According to r2SCAN shifted to the HSE06 gap, RbMnScS3 (space group Cmcm) has a long-wavelength refractive index of 2.26, an electronic part of the relative permittivity (ε_el) of 5.11, a n(589 nm) of 2.42, a birefringence Δn at long wavelengths of 0.246, a refractive-index anisotropy at 589 nm of 0.358 and an Abbe number V_d of 8.8.

At the r2SCAN+rVV10 shifted to the HSE06 gap level, BaMn2Bi2 (space group I4/mmm) shows a long-wavelength refractive index of 3.76, an electronic part of the relative permittivity (ε_el) of 14.1, a n(589 nm) of 4.54, a birefringence Δn at long wavelengths of 0.288, a refractive-index anisotropy at 589 nm of 0.949 and a direct-transition absorption onset at α = 1 × 10⁴ cm⁻¹ of 1.04 eV.

At the r2SCAN+rVV10 shifted to the HSE06 gap level, PaO2I (space group Cmcm) shows a long-wavelength refractive index of 2.22, an electronic part of the relative permittivity (ε_el) of 4.93, a n(589 nm) of 2.36, a birefringence Δn at long wavelengths of 0.215, a refractive-index anisotropy at 589 nm of 0.331 and an Abbe number V_d of 9.2.

According to r2SCAN shifted to the HSE06 gap + spin-orbit coupling, Bi6ZrO8(PO4)2 (space group C2) has a long-wavelength refractive index of 2.17, an electronic part of the relative permittivity (ε_el) of 4.73, a n(589 nm) of 2.25, a birefringence Δn at long wavelengths of 0.100, a refractive-index anisotropy at 589 nm of 0.114 and an Abbe number V_d of 22.

At the r2SCAN+rVV10 shifted to the HSE06 gap level, SrAgBr6 (space group P-1) shows a long-wavelength refractive index of 2.67, an electronic part of the relative permittivity (ε_el) of 7.13, a n(589 nm) of 2.17, a birefringence Δn at long wavelengths of 1.745, a refractive-index anisotropy at 589 nm of 0.811 and a direct-transition absorption onset at α = 1 × 10⁴ cm⁻¹ of 1.14 eV.

At the r2SCAN shifted to the HSE06 gap level, Ca2ZnSnO5 (space group Cmc2_1) shows a long-wavelength refractive index of 1.89, an electronic part of the relative permittivity (ε_el) of 3.59, a n(589 nm) of 1.93, a birefringence Δn at long wavelengths of 0.032, a refractive-index anisotropy at 589 nm of 0.032 and an Abbe number V_d of 33.

At the r2SCAN shifted to the HSE06 gap level, LiAgSe (space group Pmn21) shows a long-wavelength refractive index of 2.45, an electronic part of the relative permittivity (ε_el) of 6.02, a n(589 nm) of 2.62, a birefringence Δn at long wavelengths of 0.171, a refractive-index anisotropy at 589 nm of 0.203 and a direct-transition absorption onset at α = 1 × 10⁴ cm⁻¹ of 1.57 eV.

According to r2SCAN+rVV10 shifted to the HSE06 gap, KCuCl4 (space group P2_1/c) has a long-wavelength refractive index of 2.18, an electronic part of the relative permittivity (ε_el) of 4.74, a n(589 nm) of 3.23, a birefringence Δn at long wavelengths of 0.239, a refractive-index anisotropy at 589 nm of 0.879 and a direct-transition absorption onset at α = 1 × 10⁴ cm⁻¹ of 2.01 eV.

According to r2SCAN+U+rVV10 shifted to the HSE06 gap, Mn3TeO8 (space group C2/m) has a long-wavelength refractive index of 2.35, an electronic part of the relative permittivity (ε_el) of 5.52, a n(589 nm) of 2.59, a birefringence Δn at long wavelengths of 0.289, a refractive-index anisotropy at 589 nm of 0.384 and a direct-transition absorption onset at α = 1 × 10⁴ cm⁻¹ of 2.31 eV.

At the r2SCAN shifted to the HSE06 gap level, Rb2Ti3O7 (space group P2_1/m) shows a long-wavelength refractive index of 2.01, an electronic part of the relative permittivity (ε_el) of 4.03, a n(589 nm) of 2.06, a birefringence Δn at long wavelengths of 0.081, a refractive-index anisotropy at 589 nm of 0.084 and an Abbe number V_d of 26.

At the r2SCAN shifted to the HSE06 gap + spin-orbit coupling level, C18H18Bi2Br6S4 (space group P-1) shows a long-wavelength refractive index of 2.15, an electronic part of the relative permittivity (ε_el) of 4.63, a n(589 nm) of 2.40, a birefringence Δn at long wavelengths of 0.385, a refractive-index anisotropy at 589 nm of 0.558 and a direct-transition absorption onset at α = 1 × 10⁴ cm⁻¹ of 2.39 eV.

At the r2SCAN+rVV10 shifted to the HSE06 gap level, K2CdTe2 (space group Ibam) shows a long-wavelength refractive index of 2.22, an electronic part of the relative permittivity (ε_el) of 4.94, a n(589 nm) of 2.40, a birefringence Δn at long wavelengths of 0.091, a refractive-index anisotropy at 589 nm of 0.112 and a direct-transition absorption onset at α = 1 × 10⁴ cm⁻¹ of 2.79 eV.

At the r2SCAN shifted to the HSE06 gap level, KPbVO4 (space group Pnma) shows a long-wavelength refractive index of 2.04, an electronic part of the relative permittivity (ε_el) of 4.16, a n(589 nm) of 2.10, a birefringence Δn at long wavelengths of 0.009, a refractive-index anisotropy at 589 nm of 0.013 and an Abbe number V_d of 23.

According to r2SCAN shifted to the HSE06 gap, orthorhombic lithium magnesium nitride has a long-wavelength refractive index of 2.08, an electronic part of the relative permittivity (ε_el) of 4.32, a n(589 nm) of 2.16, a birefringence Δn at long wavelengths of 0.050, a refractive-index anisotropy at 589 nm of 0.059 and an Abbe number V_d of 18.

According to r2SCAN shifted to the HSE06 gap, Na2TcF6 (space group P-3m1) has a long-wavelength refractive index of 1.53, an electronic part of the relative permittivity (ε_el) of 2.35, a n(589 nm) of 1.55, a birefringence Δn at long wavelengths of 0.032, a refractive-index anisotropy at 589 nm of 0.034 and an Abbe number V_d of 52.

According to r2SCAN shifted to the HSE06 gap, MgTiNi2Bi2 (space group I-42d) has a long-wavelength refractive index of 5.06, an electronic part of the relative permittivity (ε_el) of 25.6, a n(589 nm) of 4.33, a birefringence Δn at long wavelengths of 0.019, a refractive-index anisotropy at 589 nm of 0.205 and a direct-transition absorption onset at α = 1 × 10⁴ cm⁻¹ of 0.79 eV.